First-principles data

a mean-field microkinetic model on r2SCAN+rVV10//rev-vdW-DF2 (worse than guessing on published processes) run on Mo growth on the Mo(110) surface by thermal ALD with HMoCp(CO)3/H2O cycles, doses: 10 Pa for 2 s then 100 Pa for 10 s, with 5 s purges (remark: this model missed its lab check; the model has no sink for the precursor's carbon, so any that stays limits growth; saturation is unsure, as dense layers rebuild the surface; no growth of Mo, with solid C favoured; that may be false, as this functional puts deposition too far uphill) finished: net per-cycle Mo growth at 100 °C = 0.00 atoms/nm², net per-cycle Mo growth at 300 °C = 0.00 atoms/nm²